2H-WS2 (P63/mmc) with Nb on 12.5% of the W sites (2.3×10²¹ cm⁻³) (bulk layered crystal, periodic array of neutral dopants, at the undoped r2SCAN+rVV10 lattice, no spin-orbit coupling) was studied in r2SCAN on r2SCAN+rVV10 geometries (remark: not checked against measurements), where its number of valence-band holes per acceptor equals 1.
2H-WSe2 (P63/mmc) with P on 6.25% of the Se sites (2.0×10²¹ cm⁻³) (bulk layered crystal, periodic array of neutral dopants, at the undoped r2SCAN+rVV10 lattice, no spin-orbit coupling) was studied in HSE06 on r2SCAN+rVV10 geometries (remark: not checked against measurements), where its number of valence-band holes per acceptor equals 1 and its calculated band gap E<sub>g</sub> of the undoped host equals 1.496 eV.
Within DFT-r2SCAN, gallium-doped 4H-SiC (P6_3mc) containing 1.3×10²¹ cm⁻³ of substitutional Ga_Si (2.78% of that sublattice) (ordered array of neutral impurities on hexagonal (h) sites, 4 nearest-neighbor C, pure host's r2SCAN lattice, local symmetry 3m, spin-orbit coupling neglected) (remark: not checked against measurements; another form is close in energy, and other methods may prefer it) is found to have a number of valence-band holes per acceptor of 1.
SiGe (space group F-43m) doped with 7.3×10²⁰ cm⁻³ B occupying 3.12% of the Ge sublattice (atomically ordered alloy, neutral dopants on a regular lattice, r2SCAN cell of the dopant-free crystal, SOC off) was studied in DFT-r2SCAN (remark: not checked against measurements), where its number of valence-band holes per acceptor equals 1.
2H-WS<sub>2</sub> (P63/mmc) with a substitutional P_S density of 7.7×10²⁰ cm⁻³ (2.08% of the S sublattice) (bulk layered compound, periodic impurities in the neutral charge state, lattice vectors from r2SCAN+rVV10 before doping, SOC off) was studied in HSE06 on r2SCAN+rVV10 geometries (remark: not checked against measurements), where its number of valence-band holes per acceptor equals 1 and its calculated band gap E<sub>g</sub> of the undoped host equals 1.576 eV.
Within LAK on r2SCAN+rVV10 geometries, 2H-WS<sub>2</sub> (P63/mmc) with a substitutional N_S density of 7.7×10²⁰ cm⁻³ (2.08% of the S sublattice) (bulk layered compound, periodic impurities in the neutral charge state, lattice vectors from r2SCAN+rVV10 before doping, SOC off) (remark: not checked against measurements; one dopant per cell can't show mixed charge states) is found to have a number of valence-band holes per acceptor of 1.
Within DFT-r2SCAN, bulk Ge (Fd-3m) containing Ga_Ge defects at a site fraction of 0.463% (2.0×10²⁰ cm⁻³) (neutral dopants in a periodic supercell, undoped r2SCAN lattice parameters, without SOC, CBM taken at L) (remark: not checked against measurements) is found to have a number of valence-band holes per acceptor of 1.
Within DFT-r2SCAN, Be-doped GaN (P63mc, 6.25% of Ga sites substituted, 2.7×10²¹ cm⁻³) (without spin-orbit coupling, periodic arrangement of neutral dopant atoms, undoped bulk r2SCAN cell dimensions) (remark: not checked against measurements) is found to have a number of valence-band holes per acceptor of 1.
Within DFT-r2SCAN, GaAs (space group F-43m) doped with 6.9×10²⁰ cm⁻³ Ge occupying 3.12% of the As sublattice (without spin-orbit coupling, periodic arrangement of neutral dopant atoms, undoped bulk r2SCAN cell dimensions) (remark: not checked against measurements) is found to have a number of valence-band holes per acceptor of 1.
Within TASK on r2SCAN geometries, InP (space group F-43m) doped with 3.1×10²⁰ cm⁻³ C occupying 1.56% of the P sublattice (ordered neutral dopants, r2SCAN+rVV10 lattice parameters of the pristine host, spin-orbit coupling neglected) (remark: not checked against measurements) is found to have a number of valence-band holes per acceptor of 1.
Within TASK on r2SCAN geometries, crystalline germanium (Fd-3m) doped to 1.4×10²¹ cm⁻³ with substitutional boron (3.12 atomic percent) (neutral dopants in a periodic supercell, undoped r2SCAN lattice parameters, without SOC, CBM taken at L) (remark: not checked against measurements) is found to have a number of valence-band holes per acceptor of 1.
Within LAK on r2SCAN geometries, bulk Si (Fd-3m) containing In_Si defects at a site fraction of 1.56% (7.7×10²⁰ cm⁻³) (without spin-orbit coupling, periodic arrangement of neutral dopant atoms, undoped bulk r2SCAN cell dimensions) (remark: not checked against measurements) is found to have a number of valence-band holes per acceptor of 1.
Within TASK on r2SCAN geometries, bulk Si (Fd-3m) containing Al_Si defects at a site fraction of 1.85% (9.2×10²⁰ cm⁻³) (without spin-orbit coupling, periodic arrangement of neutral dopant atoms, undoped bulk r2SCAN cell dimensions) (remark: not checked against measurements) is found to have a number of valence-band holes per acceptor of 1.
Si<sub>3</sub>Ge (space group P-4m2) in which In replaces 6.25% of the Ge atoms (7.5×10²⁰ cm⁻³) (atomically ordered alloy, neutral dopants on a regular lattice, r2SCAN cell of the dopant-free crystal, SOC off) was studied in TASK on r2SCAN geometries (remark: not checked against measurements), where its number of valence-band holes per acceptor equals 1.
Within LAK on r2SCAN geometries, Ge (Fd-3m) with In on 1.85% of the Ge sites (8.1×10²⁰ cm⁻³) (periodic array of neutral dopants, at the undoped r2SCAN lattice, no spin-orbit coupling, conduction band edge taken at L) (remark: not checked against measurements) is found to have a number of valence-band holes per acceptor of 1.
Within TASK on r2SCAN geometries, bulk Si (Fd-3m) containing Al_Si defects at a site fraction of 0.781% (3.9×10²⁰ cm⁻³) (without spin-orbit coupling, periodic arrangement of neutral dopant atoms, undoped bulk r2SCAN cell dimensions) (remark: not checked against measurements) is found to have a number of valence-band holes per acceptor of 1.
Within TASK on r2SCAN geometries, Si<sub>3</sub>Ge (space group P-4m2) in which Al replaces 1.04% of the Si atoms (3.8×10²⁰ cm⁻³) (ordered alloy, periodic array of neutral dopants, site beside 2 Si and 2 Ge, at the undoped r2SCAN lattice, site symmetry mm2, no spin-orbit coupling) (remark: not checked against measurements; another form is close in energy, and other methods may prefer it) is found to have a number of valence-band holes per acceptor of 1.
V-substituted 2H-MoS<sub>2</sub> (P63/mmc, 2% of Mo replaced, N_V = 3.7×10²⁰ cm⁻³) (bulk layered compound, periodic impurities in the neutral charge state, lattice vectors from r2SCAN+rVV10 before doping, SOC off) was studied in LAK on r2SCAN+rVV10 geometries (remark: not checked against measurements), where its number of valence-band holes per acceptor equals 1.
indium-doped 4H-SiC (P6_3mc) containing 1.0×10²¹ cm⁻³ of substitutional In_Si (2.08% of that sublattice) (ordered array of neutral impurities on hexagonal (h) sites, 4 nearest-neighbor C, pure host's r2SCAN lattice, local symmetry 3m, spin-orbit coupling neglected) was studied in LAK on r2SCAN geometries (remark: not checked against measurements; another form is close in energy, and other methods may prefer it; one dopant per cell can't show mixed charge states), where its number of valence-band holes per acceptor equals 1.